Au1 Bi4 S3 Te5 [R3m]; r2SCAN; calculated electronic band gap: 0.00 eV
Ba3 Sb2 [P-3m1]; HSE06; calculated electronic band gap: 0.70 eV
Cl1 I1 O2 Tb2 [P4mm]; optB86b-vdW (remark: 4f levels left out); calculated electronic band gap: 3.56 eV
Cd4 Mg1 Se4 Te1 [I-4m2]; r2SCAN; calculated electronic band gap: 1.15 eV
RbCdIn2P3 [Ama2]; HSE06; calculated electronic band gap: 0.79 eV
Al4 Ga2 O9 [C2/m]; r2SCAN; calculated electronic band gap: 4.30 eV
Cd1 Sc2 Te5 Tl2 [P3m1]; HSE06; calculated electronic band gap: 0.93 eV
Cs1 F6 Hf1 Tl1 [P-3]; HSE06; calculated electronic band gap: 7.01 eV
LuInS2 [R-3m]; HSE06; calculated electronic band gap: 1.21 eV
Be1 Cl4 Hg3 Te2 [Cc]; HSE06; calculated electronic band gap: 3.42 eV
Hf1 O3 Rb2 [Cmcm]; HSE06; calculated electronic band gap: 5.05 eV
Hf1 La2 Se5 [Pnma]; HSE06; calculated electronic band gap: 1.43 eV
Hf1 Ni3 [Pm-3m]; r2SCAN; calculated electronic band gap: 0.00 eV
O4 S1 Sr1 [I4<sub>1</sub>/a]; HSE06; calculated electronic band gap: 7.97 eV
At1 F6 Tl1 [R-3]; HSE06; calculated electronic band gap: 5.18 eV
Bi1 Cl3 [Pnma]; HSE06; calculated electronic band gap: 4.38 eV
Ba1 H2 Si1 [Pnma]; HSE06; calculated electronic band gap: 0.11 eV
Ge1 Li2 O5 Ti1 [Pmn2<sub>1</sub>]; HSE06; calculated electronic band gap: 5.52 eV
Au1 K1 Te2 [P4/mbm]; HSE06; calculated electronic band gap: 1.28 eV
Au1 Rb2 S2 Tl1 [C2/c]; HSE06; calculated electronic band gap: 2.54 eV
wurtzite BeSe; HSEsol; calculated electronic band gap: 3.93 eV [experimental value: BeSe (F-43m): band gap = 4.0 eV]
O5 Yb1 Zr2 [Cmcm]; r2SCAN; calculated electronic band gap: 0.39 eV
B2 Gd1 Ni2 [I4/mmm]; r2SCAN; calculated electronic band gap: 0.00 eV
B1 NaCl; PBE; calculated electronic band gap: 5.00 eV [experimental value: band gap = 8.8 eV (single crystal, approximate, from Wannier-Mott exciton series limit)]